## LaFBr2 [P63/mmc], +1.5% uniaxial strain along [11-20], other dimensions held
r2SCAN+rVV10 results
energy relative to the unstrained cell: 1.735 meV/atom
uniaxial stress, positive in tension: 1.363 GPa

## cadmium diarsenide [No. 98], -0.8% axial strain in the [110] direction
DFT-r2SCAN results
energy relative to the unstrained cell: 0.436 meV/atom
uniaxial stress, positive in tension: -0.552 GPa

## Mo [Im-3m], +0.8% biaxial strain in the (110) plane
PET-OMAD-S (machine-learned potential) results
energy relative to the unstrained cell: 2.277 meV/atom
mean in-plane stress, positive in tension: 2.869 GPa

## Sn2S3Se [Ima2], -1% biaxial strain in the (001) plane
DFT-r2SCAN results
energy relative to the unstrained cell: 1.490 meV/atom
mean in-plane stress, positive in tension: -0.982 GPa

## Al₅C₃N [No. 186], (0001)-plane biaxial strain: +2%
PET-MAD-S 1.6+D3(BJ) (machine-learned potential) results
energy relative to the unstrained cell: 11.06 meV/atom
mean in-plane stress, positive in tension: 7.696 GPa

## Pt-Ni compound Pt₇Ni₂ [No. 162], (112̄0)-plane biaxial strain: +1.6%
SevenNet-0 (machine-learned potential) results
energy relative to the unstrained cell: 6.099 meV/atom
mean in-plane stress, positive in tension: 4.037 GPa

## TiSiC2 [R3m], +2% biaxial strain in the (0001) plane, other dimensions held
rev-vdW-DF2 results
energy relative to the unstrained cell: 12.39 meV/atom
mean in-plane stress, positive in tension: 8.207 GPa

## CaSnTe2 [P4/mmm], -3% biaxial strain in the (001) plane
DFT-PBEsol results
energy relative to the unstrained cell: 24.38 meV/atom
mean in-plane stress, positive in tension: -4.439 GPa

## LaIBr2 [Cmc21], +1% uniaxial strain along [100]
CHGNet 0.3.0+D3(BJ) (machine-learned potential) results
remark: doubtful: it relaxed to a cell whose proportions differ from the given one's by over 8%
energy relative to the unstrained cell: 0.163 meV/atom
uniaxial stress, positive in tension: 0.175 GPa

## Sr-Mg-Al-In compound Sr₂MgAlIn₂ [No. 8], +2.25% [010] uniaxial strain, lateral dimensions fixed
PET-OMAD-S (machine-learned potential) results
energy relative to the unstrained cell: 2.784 meV/atom
uniaxial stress, positive in tension: 1.550 GPa

## Se₂S [No. 5], (010)-plane biaxial strain: +0.5%
r2SCAN+D3(BJ) results
remark: doubtful: it relaxed to a cell whose proportions differ from the given one's by over 8%
energy relative to the unstrained cell: 0.248 meV/atom
mean in-plane stress, positive in tension: 0.297 GPa

## AlBN2 [Pmn21], +1% biaxial strain in the (100) plane
DFT-PBEsol results
energy relative to the unstrained cell: 3.089 meV/atom
mean in-plane stress, positive in tension: 6.234 GPa